Calculated properties

one carbon atom incorporated on the nickel sublattice of NiSi at 4.0 Å below the Ni/Si-terminated (111) face, axes b < a < c, C relaxes off the site
functional: BEEF-vdW on rescaled rev-vdW-DF2 geometries
remark: the same calculation in rev-vdW-DF2 missed its lab check on pure metals
substitution energy (C taken from gaseous CH4 minus 2 H2, Ni returned to ferromagnetic solid Ni): 4.15 eV

δ-Ni2Si(100) slab in which one Ni atom 4.4 Å below the Ni-terminated surface is replaced by C, axes b < a < c, C relaxes off the site
functional: RPBE on rescaled rev-vdW-DF2 geometries
remark: the same calculation in rev-vdW-DF2 missed its lab check on pure metals; the clean slab may be magnetic
substitution energy (C taken from gaseous CH4 minus 2 H2, Ni returned to ferromagnetic solid Ni): 5.01 eV

Cu in place of one Si atom 2.1 Å below the Ru/Si-terminated CsCl-type RuSi(110) surface
functional: rev-vdW-DF2
remark: this method missed its lab check on pure metals
substitution energy (Cu taken from solid Cu, Si returned to solid Si): 1.61 eV
segregation energy (from the like site 4.2 Å deep, negative if this site is favored): 0.21 eV

C in place of one Mo atom 4.6 Å below the Mo(100) surface, C relaxes off the site
functional: r2SCAN+rVV10 on rescaled rev-vdW-DF2 geometries
remark: the same calculation in rev-vdW-DF2 missed its lab check on pure metals
substitution energy (C taken from gaseous CH4 minus 2 H2, Mo returned to solid Mo): 4.17 eV

single Pt_Si defect 1.9 Å beneath the Si-terminated PtSi(011) surface, axes b < a < c
functional: BEEF-vdW on rescaled rev-vdW-DF2 geometries
remark: the same calculation in rev-vdW-DF2 missed its lab check on pure metals
substitution energy (Pt taken from solid Pt, Si returned to solid Si): 1.03 eV
segregation energy (from the like site 5.1 Å deep, negative if this site is favored): 0.03 eV

single Ag-for-W substitution 3.1 Å under the terminating Si plane of tetragonal WSi2(112)
functional: rev-vdW-DF2
remark: this method missed its lab check on pure metals
substitution energy (Ag taken from solid Ag, W returned to solid W): 2.59 eV
segregation energy (from the like site 5.1 Å deep, negative if this site is favored): -0.52 eV

Mo in place of one Si atom in the top plane of the Si-terminated tetragonal MoSi2(112) surface
functional: BEEF-vdW on rescaled rev-vdW-DF2 geometries
remark: the same calculation in rev-vdW-DF2 missed its lab check on pure metals
substitution energy (Mo taken from solid Mo, Si returned to solid Si): 1.97 eV
segregation energy (from the like site 4.4 Å deep, negative if this site is favored): -0.28 eV

Al in place of one Si atom 4.6 Å below the Si/Ti-terminated C54-TiSi2(131) surface, axes a < b < c
functional: rev-vdW-DF2
remark: this method missed its lab check on pure metals
substitution energy (Al taken from solid Al, Si returned to solid Si): 0.40 eV